tetragonal ScMg$_2$ in I4$_1$/amd was studied in r²SCAN, where its volume equals 23.2 Å³ per atom.